| crystal | space group | functional | magnetic moment per atom [μB per atom] |
|---|---|---|---|
| CoFeF4 | Cmmm | PBE | 0.22 |